Calculated properties

Task: estimate the GGA-PBEsol result for orthorhombic PtSi (Pnma).
Answer: mean density of states in a window of roughly ±0.4 eV centred on EF 0.240 states/eV per atom